First-principles data

gaseous Ru(CH3O)2F3 by PBE0-D3(BJ)//ωB97X-D3(BJ) (remark: a ground state's spin is unsure) -> energy of the quartet relative to the doublet -7.0 kJ/mol